Calculated properties

When Zr4AuC2As (P-6m2) is calculated with r²SCAN, the Zr 4d orbital occupancy per atom is 2.9, the Au 5d orbital occupancy per atom is 9.6, the Au 5d-band center vs. EF (occupied states) is -5.04 eV, the C 2p orbital occupancy per atom is 3.3, the C 2p-band center vs. EF (occupied states) is -3.13 eV and the As 4s orbital occupancy per atom is 1.5.

We ran r²SCAN on MgRh2PdC (P4/mmm) and found that its Rh 4d orbital occupancy per atom is 8.2, its Rh 4d-band center vs. EF (occupied states) is -2.48 eV, its Pd 4d orbital occupancy per atom is 9.1, its Pd 4d-band center vs. EF (occupied states) is -3.38 eV, its C 2p orbital occupancy per atom is 3.2 and its C 2p-band center vs. EF (occupied states) is -5.75 eV.

When Y2RuGaC (P4/mmm) is calculated with r²SCAN, the Ga 4p orbital occupancy per atom is 2.3, the Ga 4p-band center vs. EF (occupied states) is -2.07 eV, the C 2p orbital occupancy per atom is 3.2 and the C 2p-band center vs. EF (occupied states) is -3.74 eV.

We ran r2SCAN+rVV10 on La3SbS5Cl2 (Cc) and found that its La 5d orbital occupancy per atom is 1.7, its La 4f orbital occupancy per atom is 0.2, its occupied La 4f band center relative to the valence band maximum is -1.42 eV, its Sb 5s orbital occupancy per atom is 1.7, its occupied Sb 5s band center relative to the valence band maximum is -8.26 eV and its Sb 5p orbital occupancy per atom is 2.5.

When RbPbNbS4 (P21/m) is calculated with r2SCAN+rVV10, the S 3p orbital occupancy per atom is 4.6 and the occupied S 3p band center relative to the valence band maximum is -1.71 eV.

We ran r²SCAN on Ba2BiVO6 (Cmc21) and found that its V 3d orbital occupancy per atom is 3.0, its occupied V 3d band center relative to the valence band maximum is -3.43 eV, its O 2p orbital occupancy per atom is 5.0 and its occupied O 2p band center relative to the valence band maximum is -2.21 eV.

We ran r²SCAN on Ni2HfSb (P63/mmc) and found that its Sb 5p orbital occupancy per atom is 3.7 and its Sb 5p-band center vs. EF (occupied states) is -4.55 eV.

When BaPtWO6 (P312) is calculated with r²SCAN, the O 2p orbital occupancy per atom is 4.9 and the occupied O 2p band center relative to the valence band maximum is -3.49 eV.

When Ba7Bi4O (C2/m) is calculated with r2SCAN+rVV10, the O 2p orbital occupancy per atom is 5.3 and the occupied O 2p band center relative to the valence band maximum is -2.34 eV.

When TlAg3Cl2F6 (C2/m) is calculated with r²SCAN, the Cl 3p orbital occupancy per atom is 5.4, the occupied Cl 3p band center relative to the valence band maximum is -3.08 eV, the F 2p orbital occupancy per atom is 5.6 and the occupied F 2p band center relative to the valence band maximum is -3.34 eV.

When RbK2Gd(AsO4)2 (P-3m1) is calculated with r²SCAN, the Rb 4p orbital occupancy per atom is 6.0, the occupied Rb 4p band center relative to the valence band maximum is -8.62 eV, the K 3p orbital occupancy per atom is 6.0, the occupied K 3p band center relative to the valence band maximum is -11.59 eV, the Gd 5d orbital occupancy per atom is 1.3 and the occupied Gd 5d band center relative to the valence band maximum is -3.13 eV.

When Mg2Rh5B3 (P4/mbm) is calculated with r²SCAN, the Rh 4d orbital occupancy per atom is 8.3, the Rh 4d-band center vs. EF (occupied states) is -3.08 eV, the B 2p orbital occupancy per atom is 2.5 and the B 2p-band center vs. EF (occupied states) is -4.46 eV.

We ran r²SCAN on ScZrTaO6 (P42nm) and found that its Sc 3d orbital occupancy per atom is 1.1, its occupied Sc 3d band center relative to the valence band maximum is -2.96 eV, its Zr 4d orbital occupancy per atom is 1.7, its occupied Zr 4d band center relative to the valence band maximum is -3.44 eV, its Ta 5d orbital occupancy per atom is 2.3 and its occupied Ta 5d band center relative to the valence band maximum is -3.93 eV.

When La6PdAu (I4/mmm) is calculated with r²SCAN, the Au 5d orbital occupancy per atom is 9.5 and the Au 5d-band center vs. EF (occupied states) is -4.96 eV.

When LaIr2Al2 (P4/nmm) is calculated with r²SCAN, the Al 3p orbital occupancy per atom is 2.0 and the Al 3p-band center vs. EF (occupied states) is -3.49 eV.

When Cs4CuP2Cl12 (C2/m) is calculated with r2SCAN+rVV10, the Cs 5p orbital occupancy per atom is 6.0, the occupied Cs 5p band center relative to the valence band maximum is -7.06 eV, the Cu 3d orbital occupancy per atom is 9.4, the occupied Cu 3d band center relative to the valence band maximum is -2.21 eV, the P 3p orbital occupancy per atom is 2.3 and the Cl 3p orbital occupancy per atom is 5.5.

When KIn2GaBr4 (P2/m) is calculated with r2SCAN+rVV10, the K 3p orbital occupancy per atom is 6.0, the occupied K 3p band center relative to the valence band maximum is -13.43 eV, the In 5s orbital occupancy per atom is 1.9, the occupied In 5s band center relative to the valence band maximum is -2.92 eV, the In 5p orbital occupancy per atom is 0.8 and the Ga 4s orbital occupancy per atom is 1.9.

When La4BiPSe2 (P2/m) is calculated with r2SCAN+rVV10, the La 5d orbital occupancy per atom is 2.0, the La 4f orbital occupancy per atom is 0.2, the La 4f-band center vs. EF (occupied states) is -2.14 eV, the Bi 6s orbital occupancy per atom is 1.5, the Bi 6s-band center vs. EF (occupied states) is -10.81 eV and the Bi 6p orbital occupancy per atom is 3.6.

When LaCuIn2 (I4/mmm) is calculated with r²SCAN, the In 5s orbital occupancy per atom is 1.2, the In 5s-band center vs. EF (occupied states) is -5.25 eV, the In 5p orbital occupancy per atom is 1.9 and the In 5p-band center vs. EF (occupied states) is -2.28 eV.

When Ba2Sr6RhPd (Fm-3m) is calculated with r²SCAN, the Ba 5p orbital occupancy per atom is 6.0, the Ba 5p-band center vs. EF (occupied states) is -14.99 eV, the Rh 4d orbital occupancy per atom is 9.1, the Rh 4d-band center vs. EF (occupied states) is -1.62 eV, the Pd 4d orbital occupancy per atom is 9.8 and the Pd 4d-band center vs. EF (occupied states) is -2.71 eV.

We ran r²SCAN on Y2Pt5Ga4 (Fmmm) and found that its Ga 4p orbital occupancy per atom is 2.3 and its Ga 4p-band center vs. EF (occupied states) is -4.03 eV.

When Na3Cr(BO3)(PO4) (P21/m) is calculated with r2SCAN+U, the Cr 3d orbital occupancy per atom is 4.1, the occupied Cr 3d band center relative to the valence band maximum is -1.86 eV, the B 2p orbital occupancy per atom is 1.1, the occupied B 2p band center relative to the valence band maximum is -3.98 eV, the P 3p orbital occupancy per atom is 1.1 and the occupied P 3p band center relative to the valence band maximum is -5.92 eV.

When Sr3P2S8 (P-3m1) is calculated with r²SCAN, the P 3p orbital occupancy per atom is 2.8, the S 3p orbital occupancy per atom is 4.9 and the occupied S 3p band center relative to the valence band maximum is -2.41 eV.

We ran r²SCAN on Fe3PtP4 (Pm) and found that its Fe 3d orbital occupancy per atom is 7.1, its Fe 3d-band center vs. EF (occupied states) is -2.26 eV, its Pt 5d orbital occupancy per atom is 8.6, its Pt 5d-band center vs. EF (occupied states) is -5.18 eV, its P 3p orbital occupancy per atom is 3.5 and its P 3p-band center vs. EF (occupied states) is -5.43 eV.

We ran r²SCAN on Ba2SrTaO6 (P21/c) and found that its Ba 5p orbital occupancy per atom is 5.9, its Ba 5p-band center vs. EF (occupied states) is -10.56 eV, its Ta 5d orbital occupancy per atom is 2.4, its Ta 5d-band center vs. EF (occupied states) is -2.96 eV, its O 2p orbital occupancy per atom is 5.1 and its O 2p-band center vs. EF (occupied states) is -1.54 eV.

We ran r2SCAN+U on BaLaCuCoO5 (P4mm) and found that its Cu 3d orbital occupancy per atom is 9.2, its occupied Cu 3d band center relative to the valence band maximum is -3.64 eV, its Co 3d orbital occupancy per atom is 6.9, its occupied Co 3d band center relative to the valence band maximum is -4.41 eV, its O 2p orbital occupancy per atom is 5.1 and its occupied O 2p band center relative to the valence band maximum is -2.30 eV.

We ran r2SCAN+U on RaGdMn2O5 (P4/mmm) and found that its Gd 5d orbital occupancy per atom is 1.2, its Gd 5d-band center vs. EF (occupied states) is -4.55 eV, its Gd 4f orbital occupancy per atom is 7.1, its Gd 4f-band center vs. EF (occupied states) is -4.35 eV, its Mn 3d orbital occupancy per atom is 5.1 and its Mn 3d-band center vs. EF (occupied states) is -3.92 eV.

When CaAg2CoF6 (P21/c) is calculated with r2SCAN+U, the Ag 4d orbital occupancy per atom is 10, the occupied Ag 4d band center relative to the valence band maximum is -0.97 eV, the Co 3d orbital occupancy per atom is 7.1, the occupied Co 3d band center relative to the valence band maximum is -2.12 eV, the F 2p orbital occupancy per atom is 5.7 and the occupied F 2p band center relative to the valence band maximum is -3.94 eV.

We ran r²SCAN on ThVB4 (Cmmm) and found that its B 2p orbital occupancy per atom is 2.4 and its B 2p-band center vs. EF (occupied states) is -3.81 eV.

We ran r²SCAN on ScNiRuZn (Pmmm) and found that its Sc 3d orbital occupancy per atom is 2.0, its Sc 3d-band center vs. EF (occupied states) is -2.33 eV, its Ni 3d orbital occupancy per atom is 9.0, its Ni 3d-band center vs. EF (occupied states) is -1.61 eV, its Ru 4d orbital occupancy per atom is 7.8 and its Ru 4d-band center vs. EF (occupied states) is -1.90 eV.

We ran r2SCAN+rVV10 on AgBi2Se4 (C2/m) and found that its Ag 4d orbital occupancy per atom is 9.7, its Ag 4d-band center vs. EF (occupied states) is -3.94 eV, its Bi 6s orbital occupancy per atom is 1.9, its Bi 6s-band center vs. EF (occupied states) is -10.40 eV, its Bi 6p orbital occupancy per atom is 2.4 and its Se 4p orbital occupancy per atom is 4.5.

When Ni2SbSe3 (R-3m) is calculated with r2SCAN+rVV10, the Se 4p orbital occupancy per atom is 4.4 and the Se 4p-band center vs. EF (occupied states) is -3.94 eV.